DFT results

1. W2ZrHf3N6 (space group R3): r²SCAN cell volume per atom 11.3 Å^3/atom
2. VCr2Te4 (001) (space group C2/m), 6.1 Å thin film: PBE E_surf 0.67 J/m2